Calculated properties

- an As vacancy with added O near the interface of Al2O3 on As-terminated In0.5Ga0.5As(001), 1.1 Å into the In0.5Ga0.5As from interface 1, the upper As-terminated (001) face of In0.5Ga0.5As against Al2O3: DFT-HSE06 (remark: one site in one model; one charge is only metastable; this method missed its lab check) transition level above valence band of In0.5Ga0.5As (+1/0) 1.03 eV